Relaxed structures from a DFT study of Cu substituting for Al at the coincidence interface of NiAl(110) with two sheets of graphene

They can include metastable forms and reference structures, such as a clean host or a free molecule. Learned potentials proposed many of the starting structures, and made any amorphous part.

A periodic cell (Al63CuNi64), relaxed in r2SCAN+rVV10:
128
Lattice="11.4287 0 0 0 11.4287 0 0 0 11.4287" pbc="T T T"
Ni 5.708 0.005 0.006
Ni 8.576 0.005 0.006
Ni 5.708 2.852 0.006
Ni 8.576 2.852 0.006
Ni 0.004 5.71 0.006
Ni 2.851 5.709 0.006
Ni 5.714 5.715 0
Ni 8.57 5.715 0
Ni 0.005 8.576 0.006
Ni 2.851 8.577 0.006
Ni 5.714 8.571 0
Ni 8.57 8.571 0
Cu 1.427 1.429 1.429
Al 4.243 1.429 1.429
Al 7.142 1.429 1.429
Al 10.041 1.428 1.429
Al 1.428 4.245 1.429
Al 4.287 4.288 1.429
Al 7.142 4.284 1.429
Al 9.997 4.288 1.429
Al 1.428 7.143 1.429
Al 4.284 7.143 1.429
Al 7.142 7.143 1.429
Al 10.001 7.143 1.43
Al 1.427 10.041 1.429
Al 4.287 9.998 1.429
Al 7.142 10.002 1.429
Al 9.997 9.998 1.429
Ni 5.708 0.005 2.852
Ni 8.576 0.005 2.853
Ni 2.869 2.87 2.87
Ni 5.708 2.852 2.853
Ni 8.576 2.852 2.852
Ni 11.414 2.872 2.872
Ni 0.004 5.709 2.853
Ni 2.851 5.71 2.852
Ni 5.714 5.715 2.859
Ni 8.57 5.715 2.859
Ni 0.004 8.577 2.853
Ni 2.851 8.577 2.853
Ni 5.714 8.571 2.859
Ni 8.57 8.571 2.859
Ni 2.869 11.414 2.87
Ni 11.413 11.414 2.871
Al 1.428 1.428 4.244
Al 4.286 1.428 4.288
Al 7.142 1.428 4.285
Al 9.998 1.429 4.288
Al 1.428 4.288 4.288
Al 4.283 4.284 4.284
Al 7.142 4.282 4.283
Al 10.001 4.284 4.285
Al 1.428 7.143 4.285
Al 4.282 7.143 4.283
Al 7.142 7.143 4.287
Al 10.002 7.143 4.283
Al 1.428 9.998 4.288
Al 4.283 10.002 4.285
Al 7.142 10.004 4.283
Al 10.001 10.002 4.285
Ni 0.005 0.005 5.709
Ni 2.851 0.005 5.71
Ni 5.714 0 5.715
Ni 8.57 0 5.716
Ni 0.005 2.852 5.709
Ni 2.851 2.852 5.709
Ni 5.714 2.858 5.716
Ni 8.57 2.858 5.716
Ni 2.857 5.714 5.715
Ni 5.712 5.712 5.713
Ni 8.572 5.713 5.714
Ni 11.427 5.715 5.716
Ni 2.857 8.571 5.716
Ni 5.712 8.573 5.714
Ni 8.572 8.573 5.714
Ni 11.427 8.571 5.715
Al 1.428 1.429 7.144
Al 4.282 1.428 7.144
Al 7.142 1.429 7.144
Al 10.002 1.429 7.144
Al 1.428 4.283 7.144
Al 4.281 4.282 7.144
Al 7.142 4.286 7.144
Al 10.003 4.282 7.144
Al 1.428 7.143 7.144
Al 4.286 7.143 7.144
Al 7.142 7.143 7.144
Al 9.998 7.143 7.143
Al 1.428 10.002 7.144
Al 4.281 10.004 7.144
Al 7.142 9.999 7.144
Al 10.003 10.004 7.144
Ni 0.005 0.005 8.578
Ni 2.851 0.005 8.578
Ni 5.714 0 8.572
Ni 8.57 -0.001 8.571
Ni 0.005 2.852 8.578
Ni 2.851 2.852 8.578
Ni 5.714 2.857 8.572
Ni 8.57 2.857 8.572
Ni 2.857 5.715 8.572
Ni 5.712 5.712 8.573
Ni 8.572 5.713 8.573
Ni 11.427 5.715 8.572
Ni 2.857 8.571 8.571
Ni 5.712 8.573 8.573
Ni 8.572 8.573 8.573
Ni 11.427 8.571 8.572
Al 1.428 1.429 10.043
Al 4.286 1.429 9.999
Al 7.142 1.429 10.002
Al 9.998 1.429 9.999
Al 1.428 4.288 9.999
Al 4.283 4.284 10.003
Al 7.142 4.282 10.004
Al 10.001 4.284 10.002
Al 1.428 7.143 10.002
Al 4.282 7.143 10.004
Al 7.142 7.143 10
Al 10.003 7.143 10.004
Al 1.427 9.998 9.999
Al 4.283 10.001 10.002
Al 7.142 10.004 10.004
Al 10.001 10.002 10.003
Ni 2.87 2.871 11.416
Ni 11.415 2.872 11.417
Ni 2.87 11.414 11.415
Ni 11.415 11.415 11.417

A periodic cell (Al53C80CuNi54), relaxed in r2SCAN+rVV10 with the first 58 atoms held:
188
Lattice="8.5725 0 0 0 12.1234 0 -4.1205 0 20.717" pbc="T T T"
C -2.242 1.199 15.523
C -0.816 1.199 15.523
C 2.044 1.199 15.521
C 3.47 1.199 15.521
C -2.959 2.412 15.52
C -0.099 2.412 15.523
C 1.327 2.412 15.523
C 4.187 2.412 15.52
C -2.242 3.624 15.518
C -0.817 3.624 15.521
C 2.045 3.624 15.52
C 3.47 3.624 15.517
C -2.959 4.836 15.518
C -0.098 4.836 15.52
C 1.327 4.836 15.518
C 4.188 4.836 15.517
C -2.242 6.049 15.521
C -0.816 6.049 15.519
C 2.044 6.049 15.517
C 3.47 6.049 15.518
C -2.959 7.262 15.518
C -0.098 7.261 15.52
C 1.327 7.261 15.518
C 4.188 7.262 15.517
C -2.242 8.473 15.518
C -0.817 8.473 15.521
C 2.045 8.473 15.52
C 3.47 8.473 15.517
C -2.959 9.685 15.52
C -0.099 9.686 15.523
C 1.327 9.686 15.523
C 4.187 9.686 15.52
C -2.242 10.898 15.523
C -0.816 10.898 15.523
C 2.044 10.899 15.521
C 3.47 10.899 15.521
C -2.96 12.11 15.522
C -0.098 12.11 15.523
C 1.327 12.11 15.521
C 4.188 12.11 15.52
Al -2.02 2.006 19.077
Al 0.838 2.009 19.075
Al 3.696 2.007 19.075
Al -2.019 6.049 19.073
Al 0.839 6.049 19.079
Al 3.695 6.049 19.073
Al -2.02 10.091 19.077
Al 0.838 10.088 19.075
Al 3.696 10.09 19.075
Ni -3.449 4.03 19.255
Ni -0.593 4.028 19.253
Ni 2.267 4.027 19.254
Ni -3.449 8.068 19.255
Ni -0.593 8.07 19.253
Ni 2.267 8.07 19.254
Ni -3.45 12.11 19.255
Ni -0.588 12.11 19.254
Ni 2.263 12.11 19.255
Ni 0.673 2.008 0.476
Ni 3.529 2.008 0.476
Ni 6.386 2.008 0.475
Al 2.101 4.029 0.452
Al 4.956 4.028 0.451
Al 7.817 4.027 0.452
Ni 0.671 6.049 0.47
Ni 3.53 6.049 0.47
Ni 6.388 6.049 0.473
Al 2.1 8.069 0.452
Al 4.956 8.07 0.451
Al 7.817 8.07 0.452
Ni 0.673 10.089 0.476
Ni 3.529 10.089 0.476
Ni 6.387 10.09 0.475
Al 2.101 12.11 0.451
Al 4.958 12.11 0.454
Al 7.815 12.111 0.453
Al 2.1 2.012 2.489
Al 4.957 2.007 2.487
Al 7.816 2.008 2.487
Ni 0.675 4.03 2.474
Ni 3.526 4.03 2.474
Ni 6.386 4.027 2.462
Al 2.1 6.049 2.477
Al 4.961 6.049 2.481
Al 7.813 6.049 2.482
Ni 0.675 8.068 2.474
Ni 3.526 8.068 2.474
Ni 6.387 8.072 2.462
Al 2.1 10.086 2.489
Al 4.957 10.09 2.487
Al 7.816 10.091 2.487
Ni 0.674 12.111 2.468
Ni 3.526 12.111 2.469
Ni 6.387 12.111 2.471
Ni 0.677 2.016 4.517
Ni 3.524 2.016 4.517
Ni 6.386 2.004 4.518
Al -0.761 4.025 4.495
Al 4.962 4.026 4.495
Al 2.101 4.059 4.523
Ni 0.648 6.049 4.482
Ni 6.387 6.05 4.517
Ni 3.553 6.05 4.482
Al 2.1 8.04 4.523
Al -0.761 8.073 4.495
Al 4.962 8.074 4.495
Ni 0.677 10.084 4.518
Ni 3.524 10.083 4.517
Ni 6.387 10.095 4.518
Al -0.752 12.111 4.499
Al 2.1 12.111 4.5
Al 4.953 12.111 4.499
Al -0.754 2.015 6.532
Al 2.1 2.005 6.531
Al 4.956 2.014 6.532
Ni 0.662 4.02 6.51
Ni 3.54 4.019 6.51
Ni 6.386 4.036 6.509
Al -0.732 6.049 6.511
Cu 2.1 6.049 6.472
Al 4.933 6.05 6.511
Ni 0.661 8.08 6.51
Ni 3.539 8.079 6.51
Ni 6.387 8.063 6.509
Al -0.754 10.085 6.532
Al 2.101 10.095 6.531
Al 4.955 10.085 6.532
Ni 0.67 12.112 6.509
Ni 3.531 12.111 6.509
Ni 6.387 12.111 6.51
Ni 0.676 2.011 8.447
Ni 3.525 2.012 8.447
Ni 6.386 2.011 8.444
Ni 3.543 6.049 8.417
Ni 6.387 6.05 8.419
Ni 0.658 6.05 8.418
Ni 0.676 10.088 8.447
Ni 3.525 10.088 8.447
Ni 6.387 10.088 8.444
Al -0.756 4.032 8.626
Al 4.957 4.033 8.627
Al 2.1 4.052 8.579
Al 2.101 8.047 8.58
Al -0.756 8.067 8.627
Al 4.957 8.067 8.626
Al -0.756 12.111 8.624
Al 2.1 12.112 8.632
Al 4.957 12.111 8.624
C -1.497 0.028 12.184
C 1.364 0.028 12.18
C 2.789 0.028 12.179
C 5.65 0.028 12.184
C -0.779 1.24 12.183
C 0.645 1.24 12.18
C 3.507 1.24 12.18
C 4.931 1.24 12.183
C -1.498 2.452 12.18
C 1.364 2.452 12.178
C 2.788 2.452 12.177
C 5.651 2.452 12.18
C -0.779 3.664 12.175
C 0.646 3.664 12.175
C 3.507 3.664 12.175
C 4.932 3.664 12.174
C -1.498 4.877 12.175
C 1.364 4.877 12.171
C 2.789 4.877 12.17
C 5.65 4.878 12.175
C -0.779 6.089 12.176
C 0.645 6.089 12.17
C 3.508 6.089 12.17
C 4.931 6.089 12.175
C -1.498 7.301 12.175
C 1.364 7.301 12.171
C 2.789 7.301 12.17
C 5.65 7.301 12.175
C -0.779 8.514 12.176
C 0.646 8.514 12.175
C 3.507 8.514 12.175
C 4.932 8.514 12.175
C -1.498 9.727 12.18
C 1.364 9.726 12.178
C 2.788 9.726 12.178
C 5.651 9.727 12.181
C -0.779 10.938 12.183
C 0.645 10.938 12.18
C 3.507 10.938 12.18
C 4.932 10.938 12.183

A periodic cell (Al53C80CuNi54), relaxed in r2SCAN+rVV10 with the first 58 atoms held:
188
Lattice="8.5725 0 0 0 12.1234 0 -4.1205 0 20.717" pbc="T T T"
C -2.242 1.199 15.523
C -0.816 1.199 15.523
C 2.044 1.199 15.521
C 3.47 1.199 15.521
C -2.959 2.412 15.52
C -0.099 2.412 15.523
C 1.327 2.412 15.523
C 4.187 2.412 15.52
C -2.242 3.624 15.518
C -0.817 3.624 15.521
C 2.045 3.624 15.52
C 3.47 3.624 15.517
C -2.959 4.836 15.518
C -0.098 4.836 15.52
C 1.327 4.836 15.518
C 4.188 4.836 15.517
C -2.242 6.049 15.521
C -0.816 6.049 15.519
C 2.044 6.049 15.517
C 3.47 6.049 15.518
C -2.959 7.262 15.518
C -0.098 7.261 15.52
C 1.327 7.261 15.518
C 4.188 7.262 15.517
C -2.242 8.473 15.518
C -0.817 8.473 15.521
C 2.045 8.473 15.52
C 3.47 8.473 15.517
C -2.959 9.685 15.52
C -0.099 9.686 15.523
C 1.327 9.686 15.523
C 4.187 9.686 15.52
C -2.242 10.898 15.523
C -0.816 10.898 15.523
C 2.044 10.899 15.521
C 3.47 10.899 15.521
C -2.96 12.11 15.522
C -0.098 12.11 15.523
C 1.327 12.11 15.521
C 4.188 12.11 15.52
Al -2.02 2.006 19.077
Al 0.838 2.009 19.075
Al 3.696 2.007 19.075
Al -2.019 6.049 19.073
Al 0.839 6.049 19.079
Al 3.695 6.049 19.073
Al -2.02 10.091 19.077
Al 0.838 10.088 19.075
Al 3.696 10.09 19.075
Ni -3.449 4.03 19.255
Ni -0.593 4.028 19.253
Ni 2.267 4.027 19.254
Ni -3.449 8.068 19.255
Ni -0.593 8.07 19.253
Ni 2.267 8.07 19.254
Ni -3.45 12.11 19.255
Ni -0.588 12.11 19.254
Ni 2.263 12.11 19.255
Ni 0.673 2.007 0.476
Ni 3.529 2.007 0.476
Ni 6.387 2.008 0.475
Al 2.101 4.028 0.452
Al 4.957 4.028 0.452
Al 7.816 4.028 0.453
Ni 0.673 6.05 0.476
Ni 3.527 6.05 0.476
Ni 6.387 6.049 0.475
Al 2.101 8.07 0.452
Al 4.956 8.069 0.451
Al 7.817 8.069 0.452
Ni 0.67 10.09 0.47
Ni 3.531 10.09 0.47
Ni 6.387 10.09 0.472
Al 2.101 12.11 0.452
Al 4.957 12.111 0.453
Al 7.816 12.111 0.452
Al 2.1 2.004 2.489
Al 4.957 2.008 2.487
Al 7.817 2.008 2.487
Ni 0.675 4.028 2.469
Ni 3.526 4.028 2.469
Ni 6.387 4.028 2.47
Al 4.957 6.048 2.486
Al 7.817 6.048 2.487
Al 2.1 6.053 2.489
Ni 0.675 8.071 2.474
Ni 3.526 8.071 2.474
Ni 6.386 8.066 2.462
Al 2.1 10.09 2.477
Al 4.961 10.09 2.481
Al 7.812 10.09 2.481
Ni 0.675 12.109 2.473
Ni 3.526 12.109 2.474
Ni 6.387 12.113 2.462
Ni 0.677 2 4.518
Ni 3.524 2 4.517
Ni 6.387 2.012 4.518
Al -0.753 4.029 4.499
Al 2.1 4.028 4.5
Al 4.954 4.028 4.499
Ni 6.386 6.044 4.518
Ni 0.677 6.056 4.517
Ni 3.524 6.056 4.518
Al -0.761 8.065 4.495
Al 2.101 8.1 4.523
Al 4.962 8.066 4.495
Ni 0.645 10.089 4.479
Ni 3.556 10.091 4.479
Ni 6.387 10.09 4.517
Al -0.761 12.114 4.495
Al 2.1 12.08 4.523
Al 4.962 12.115 4.495
Al -0.754 2.002 6.532
Al 2.101 2.012 6.532
Al 4.955 2.001 6.532
Ni 0.669 4.029 6.509
Ni 3.532 4.028 6.509
Ni 6.387 4.028 6.509
Al 2.1 6.045 6.533
Al -0.755 6.055 6.531
Al 4.956 6.054 6.531
Ni 0.662 8.06 6.51
Ni 3.54 8.059 6.511
Ni 6.386 8.077 6.509
Al -0.731 10.09 6.512
Cu 2.1 10.089 6.464
Al 4.932 10.09 6.512
Ni 0.663 12.121 6.511
Ni 3.537 12.119 6.511
Ni 6.387 12.103 6.509
Ni 0.675 2.003 8.447
Ni 3.526 2.003 8.447
Ni 6.387 2.008 8.444
Ni 0.67 6.053 8.448
Ni 3.53 6.053 8.447
Ni 6.386 6.05 8.443
Ni 0.666 10.091 8.414
Ni 3.535 10.09 8.414
Ni 6.386 10.089 8.419
Al -0.755 4.027 8.626
Al 2.101 4.03 8.625
Al 4.956 4.027 8.627
Al -0.756 8.076 8.625
Al 2.1 8.087 8.581
Al 4.957 8.076 8.627
Al -0.757 12.105 8.623
Al 2.101 12.092 8.586
Al 4.958 12.105 8.623
C -1.548 0.02 12.179
C 1.314 0.02 12.174
C 2.739 0.02 12.173
C 5.6 0.02 12.179
C -0.829 1.233 12.181
C 0.595 1.233 12.178
C 3.457 1.233 12.178
C 4.881 1.233 12.18
C -1.548 2.444 12.181
C 1.314 2.445 12.18
C 2.738 2.445 12.18
C 5.601 2.444 12.182
C -0.829 3.657 12.18
C 0.595 3.657 12.18
C 3.457 3.657 12.181
C 4.882 3.657 12.18
C -1.548 4.87 12.181
C 1.314 4.87 12.178
C 2.738 4.87 12.178
C 5.6 4.87 12.182
C -0.829 6.082 12.181
C 0.595 6.082 12.176
C 3.458 6.082 12.176
C 4.881 6.082 12.181
C -1.548 7.294 12.178
C 1.314 7.294 12.174
C 2.739 7.294 12.173
C 5.6 7.294 12.178
C -0.829 8.507 12.174
C 0.595 8.507 12.174
C 3.457 8.507 12.174
C 4.882 8.507 12.174
C -1.548 9.719 12.176
C 1.314 9.719 12.173
C 2.738 9.719 12.173
C 5.601 9.719 12.176
C -0.829 10.931 12.177
C 0.595 10.931 12.174
C 3.457 10.931 12.174
C 4.881 10.931 12.177

A periodic cell (Al53C80CuNi54), relaxed in r2SCAN+rVV10 with the first 58 atoms held:
188
Lattice="8.5725 0 0 0 12.1234 0 -4.1205 0 20.717" pbc="T T T"
C -2.242 1.199 15.523
C -0.816 1.199 15.523
C 2.044 1.199 15.521
C 3.47 1.199 15.521
C -2.959 2.412 15.52
C -0.099 2.412 15.523
C 1.327 2.412 15.523
C 4.187 2.412 15.52
C -2.242 3.624 15.518
C -0.817 3.624 15.521
C 2.045 3.624 15.52
C 3.47 3.624 15.517
C -2.959 4.836 15.518
C -0.098 4.836 15.52
C 1.327 4.836 15.518
C 4.188 4.836 15.517
C -2.242 6.049 15.521
C -0.816 6.049 15.519
C 2.044 6.049 15.517
C 3.47 6.049 15.518
C -2.959 7.262 15.518
C -0.098 7.261 15.52
C 1.327 7.261 15.518
C 4.188 7.262 15.517
C -2.242 8.473 15.518
C -0.817 8.473 15.521
C 2.045 8.473 15.52
C 3.47 8.473 15.517
C -2.959 9.685 15.52
C -0.099 9.686 15.523
C 1.327 9.686 15.523
C 4.187 9.686 15.52
C -2.242 10.898 15.523
C -0.816 10.898 15.523
C 2.044 10.899 15.521
C 3.47 10.899 15.521
C -2.96 12.11 15.522
C -0.098 12.11 15.523
C 1.327 12.11 15.521
C 4.188 12.11 15.52
Al -2.02 2.006 19.077
Al 0.838 2.009 19.075
Al 3.696 2.007 19.075
Al -2.019 6.049 19.073
Al 0.839 6.049 19.079
Al 3.695 6.049 19.073
Al -2.02 10.091 19.077
Al 0.838 10.088 19.075
Al 3.696 10.09 19.075
Ni -3.449 4.03 19.255
Ni -0.593 4.028 19.253
Ni 2.267 4.027 19.254
Ni -3.449 8.068 19.255
Ni -0.593 8.07 19.253
Ni 2.267 8.07 19.254
Ni -3.45 12.11 19.255
Ni -0.588 12.11 19.254
Ni 2.263 12.11 19.255
Ni 0.67 2.008 0.476
Ni 3.53 2.008 0.475
Ni 6.388 2.009 0.476
Al 2.099 4.027 0.452
Al 4.959 4.028 0.451
Al 7.816 4.029 0.452
Ni 0.673 6.049 0.469
Ni 3.529 6.049 0.472
Ni 6.386 6.049 0.47
Al 2.099 8.07 0.452
Al 4.959 8.07 0.451
Al 7.816 8.069 0.452
Ni 0.67 10.089 0.476
Ni 3.53 10.09 0.475
Ni 6.388 10.089 0.476
Al 2.101 12.11 0.452
Al 4.958 12.111 0.454
Al 7.815 12.11 0.452
Al 2.099 2.007 2.487
Al 4.959 2.007 2.487
Al 7.816 2.012 2.489
Ni 0.668 4.029 2.474
Ni 3.529 4.026 2.462
Ni 6.39 4.03 2.473
Al 2.103 6.049 2.481
Al 4.955 6.048 2.48
Al 7.816 6.049 2.477
Ni 0.668 8.068 2.474
Ni 3.53 8.072 2.462
Ni 6.39 8.068 2.473
Al 2.1 10.09 2.487
Al 4.959 10.09 2.487
Al 7.815 10.086 2.489
Ni 0.669 12.11 2.469
Ni 3.529 12.111 2.471
Ni 6.39 12.111 2.469
Ni 0.667 2.015 4.518
Ni 3.529 2.003 4.518
Ni 6.392 2.015 4.518
Al 2.104 4.025 4.495
Al 4.954 4.024 4.495
Al -0.757 4.059 4.522
Ni 0.698 6.05 4.481
Ni 3.529 6.049 4.517
Ni 6.361 6.048 4.48
Al -0.757 8.039 4.522
Al 2.105 8.073 4.495
Al 4.954 8.073 4.495
Ni 0.666 10.082 4.517
Ni 3.53 10.094 4.518
Ni 6.392 10.083 4.518
Al -0.757 12.111 4.5
Al 2.096 12.11 4.499
Al 4.962 12.111 4.499
Al -0.757 2.003 6.532
Al 2.098 2.014 6.532
Al 4.96 2.014 6.532
Ni 0.681 4.018 6.511
Ni 3.529 4.036 6.509
Ni 6.378 4.019 6.51
Cu -0.757 6.049 6.466
Al 2.075 6.049 6.513
Al 4.984 6.049 6.511
Ni 0.68 8.078 6.51
Ni 3.53 8.062 6.509
Ni 6.377 8.08 6.511
Al -0.756 10.094 6.532
Al 2.098 10.083 6.532
Al 4.96 10.084 6.532
Ni 0.675 12.11 6.509
Ni 3.529 12.111 6.51
Ni 6.384 12.111 6.509
Ni 0.671 2.011 8.448
Ni 3.527 2.008 8.445
Ni 6.389 2.013 8.446
Ni 0.677 6.048 8.415
Ni 3.532 6.049 8.421
Ni 6.379 6.049 8.413
Ni 0.672 10.087 8.447
Ni 3.528 10.089 8.445
Ni 6.389 10.085 8.447
Al -0.757 4.047 8.585
Al 2.1 4.035 8.622
Al 4.959 4.032 8.625
Al -0.757 8.051 8.584
Al 2.1 8.062 8.621
Al 4.959 8.065 8.626
Al -0.758 12.11 8.627
Al 2.099 12.11 8.628
Al 4.961 12.111 8.624
C -1.534 0.018 12.184
C 1.327 0.018 12.181
C 2.752 0.018 12.18
C 5.614 0.018 12.184
C -0.815 1.231 12.183
C 0.609 1.231 12.181
C 3.471 1.231 12.181
C 4.895 1.231 12.183
C -1.535 2.443 12.179
C 1.328 2.443 12.179
C 2.752 2.443 12.179
C 5.614 2.443 12.18
C -0.816 3.655 12.174
C 0.609 3.655 12.175
C 3.471 3.655 12.177
C 4.895 3.655 12.175
C -1.534 4.868 12.173
C 1.327 4.868 12.172
C 2.752 4.868 12.172
C 5.614 4.868 12.175
C -0.815 6.08 12.174
C 0.609 6.08 12.17
C 3.471 6.08 12.172
C 4.895 6.08 12.175
C -1.534 7.292 12.174
C 1.327 7.292 12.172
C 2.752 7.292 12.172
C 5.614 7.292 12.175
C -0.816 8.505 12.175
C 0.609 8.505 12.175
C 3.471 8.505 12.177
C 4.895 8.505 12.175
C -1.535 9.717 12.179
C 1.328 9.717 12.179
C 2.752 9.717 12.18
C 5.614 9.717 12.18
C -0.815 10.929 12.183
C 0.609 10.929 12.181
C 3.471 10.929 12.181
C 4.895 10.929 12.183

A periodic cell (Al53C80CuNi54), relaxed in r2SCAN+rVV10 with the first 58 atoms held:
188
Lattice="8.5725 0 0 0 12.1234 0 -4.1205 0 20.717" pbc="T T T"
C -2.242 1.199 15.523
C -0.816 1.199 15.523
C 2.044 1.199 15.521
C 3.47 1.199 15.521
C -2.959 2.412 15.52
C -0.099 2.412 15.523
C 1.327 2.412 15.523
C 4.187 2.412 15.52
C -2.242 3.624 15.518
C -0.817 3.624 15.521
C 2.045 3.624 15.52
C 3.47 3.624 15.517
C -2.959 4.836 15.518
C -0.098 4.836 15.52
C 1.327 4.836 15.518
C 4.188 4.836 15.517
C -2.242 6.049 15.521
C -0.816 6.049 15.519
C 2.044 6.049 15.517
C 3.47 6.049 15.518
C -2.959 7.262 15.518
C -0.098 7.261 15.52
C 1.327 7.261 15.518
C 4.188 7.262 15.517
C -2.242 8.473 15.518
C -0.817 8.473 15.521
C 2.045 8.473 15.52
C 3.47 8.473 15.517
C -2.959 9.685 15.52
C -0.099 9.686 15.523
C 1.327 9.686 15.523
C 4.187 9.686 15.52
C -2.242 10.898 15.523
C -0.816 10.898 15.523
C 2.044 10.899 15.521
C 3.47 10.899 15.521
C -2.96 12.11 15.522
C -0.098 12.11 15.523
C 1.327 12.11 15.521
C 4.188 12.11 15.52
Al -2.02 2.006 19.077
Al 0.838 2.009 19.075
Al 3.696 2.007 19.075
Al -2.019 6.049 19.073
Al 0.839 6.049 19.079
Al 3.695 6.049 19.073
Al -2.02 10.091 19.077
Al 0.838 10.088 19.075
Al 3.696 10.09 19.075
Ni -3.449 4.03 19.255
Ni -0.593 4.028 19.253
Ni 2.267 4.027 19.254
Ni -3.449 8.068 19.255
Ni -0.593 8.07 19.253
Ni 2.267 8.07 19.254
Ni -3.45 12.11 19.255
Ni -0.588 12.11 19.254
Ni 2.263 12.11 19.255
Ni 0.671 2.006 0.476
Ni 3.53 2.008 0.475
Ni 6.388 2.007 0.476
Al 2.1 4.028 0.453
Al 4.958 4.028 0.452
Al 7.816 4.028 0.452
Ni 0.671 6.05 0.475
Ni 3.528 6.049 0.475
Ni 6.389 6.05 0.476
Al 2.099 8.069 0.452
Al 4.959 8.068 0.451
Al 7.816 8.07 0.452
Ni 0.673 10.09 0.47
Ni 3.53 10.09 0.473
Ni 6.385 10.089 0.47
Al 2.1 12.111 0.452
Al 4.96 12.111 0.453
Al 7.815 12.109 0.452
Al 2.1 2.008 2.487
Al 4.959 2.008 2.487
Al 7.816 2.004 2.489
Ni 0.669 4.028 2.469
Ni 3.529 4.028 2.47
Ni 6.389 4.028 2.468
Al 2.099 6.048 2.487
Al 4.959 6.048 2.486
Al 7.816 6.053 2.489
Ni 0.668 8.071 2.474
Ni 3.529 8.067 2.462
Ni 6.39 8.071 2.474
Al 2.103 10.09 2.481
Al 4.955 10.089 2.482
Al 7.816 10.09 2.477
Ni 0.668 12.109 2.474
Ni 3.53 12.113 2.462
Ni 6.39 12.109 2.474
Ni 0.667 2.001 4.517
Ni 3.53 2.012 4.518
Ni 6.392 2.001 4.518
Al -0.757 4.029 4.5
Al 2.096 4.028 4.499
Al 4.963 4.029 4.499
Ni 3.529 6.045 4.518
Ni 0.667 6.056 4.518
Ni 6.392 6.056 4.516
Al -0.757 8.1 4.522
Al 2.104 8.066 4.495
Al 4.954 8.066 4.495
Ni 0.697 10.091 4.481
Ni 3.529 10.09 4.517
Ni 6.362 10.09 4.482
Al -0.757 12.081 4.523
Al 2.105 12.115 4.495
Al 4.954 12.114 4.495
Al -0.756 2.012 6.532
Al 2.099 2.002 6.532
Al 4.96 2.002 6.532
Ni 0.674 4.028 6.509
Ni 3.53 4.029 6.509
Ni 6.384 4.029 6.509
Al -0.757 6.045 6.531
Al 2.099 6.055 6.533
Al 4.961 6.056 6.531
Ni 0.681 8.059 6.51
Ni 3.529 8.077 6.509
Ni 6.378 8.061 6.51
Cu -0.756 10.09 6.469
Al 2.075 10.09 6.511
Al 4.983 10.09 6.512
Ni 0.682 12.12 6.51
Ni 3.529 12.103 6.509
Ni 6.377 12.121 6.51
Ni 0.671 2.004 8.447
Ni 3.529 2.006 8.445
Ni 6.389 2.006 8.446
Ni 0.667 6.053 8.448
Ni 3.532 6.05 8.446
Ni 6.389 6.053 8.445
Ni 0.683 10.09 8.416
Ni 3.528 10.091 8.421
Ni 6.378 10.089 8.415
Al -0.757 4.028 8.63
Al 2.099 4.03 8.622
Al 4.96 4.028 8.627
Al -0.757 8.091 8.584
Al 2.1 8.072 8.622
Al 4.96 8.075 8.625
Al -0.758 12.09 8.581
Al 2.1 12.106 8.627
Al 4.961 12.106 8.624
C -1.513 0.021 12.177
C 1.348 0.021 12.174
C 2.773 0.021 12.174
C 5.634 0.021 12.178
C -0.795 1.233 12.18
C 0.629 1.234 12.177
C 3.492 1.234 12.179
C 4.916 1.234 12.181
C -1.514 2.445 12.181
C 1.349 2.445 12.18
C 2.772 2.445 12.181
C 5.635 2.445 12.182
C -0.795 3.658 12.18
C 0.63 3.658 12.181
C 3.491 3.658 12.182
C 4.916 3.658 12.18
C -1.513 4.871 12.182
C 1.348 4.87 12.179
C 2.773 4.87 12.179
C 5.635 4.871 12.182
C -0.795 6.082 12.181
C 0.629 6.082 12.177
C 3.492 6.082 12.178
C 4.915 6.082 12.181
C -1.513 7.294 12.177
C 1.348 7.295 12.175
C 2.773 7.295 12.175
C 5.635 7.294 12.178
C -0.795 8.507 12.173
C 0.63 8.507 12.174
C 3.491 8.507 12.175
C 4.916 8.507 12.174
C -1.514 9.72 12.174
C 1.349 9.72 12.175
C 2.772 9.72 12.175
C 5.635 9.72 12.175
C -0.795 10.931 12.175
C 0.63 10.931 12.173
C 3.492 10.931 12.175
C 4.916 10.931 12.177
